Calculated properties

Compound, Symmetry, Functional, Remark, Result
BeCuGaSe3, Cm, DFT-PBEsol, without LO-TO splitting, highest optical phonon frequency at Γ 516 cm⁻¹
As3 Ga5 N1 P1, "Cm, monoclinic", PET-OMat-S+D3(BJ) (machine-learned potential), -, lowest Γ-point phonon frequency excluding acoustic modes (imaginary reported as negative) 66.09 cm⁻¹
Co2 Pd1 Se4, "C2/m, monoclinic", DFT-r2SCAN, -, calculated band gap 0.00 eV
Ga2 In3 N8 Sc3, "C2/m, monoclinic", DFT-r2SCAN, -, calculated largest eigenvalue gap in the neighborhood of the Fermi level 1.834 eV; calculated occupied-unoccupied gap 1.834 eV